Calculated properties

[ωB97M-V/SMD//B3LYP-D4 with no outer waters] [Zr(C₄H₅NO₄)(OH)₂(H₂O)₂]⁰(aq), pentagonal bipyramidal, singlet, ligand bound by 1 amine N and 2 carboxyl O; ligand, in any protonation state: iminodiacetate: IAO charge on Zr = 1.71 e, intrinsic atomic orbital charge on the iminodiacetate ligand = -1.15 e, average IAO charge per hydroxide ligand = -0.46 e, mean q_IAO per H₂O ligand = 0.18 e, max q_IAO(H) = 0.442 e